Simulation summary

At the DFT-r2SCAN level, Cu3ZnF7 in #160 shows a net spin moment of 0.2 μ_B/atom.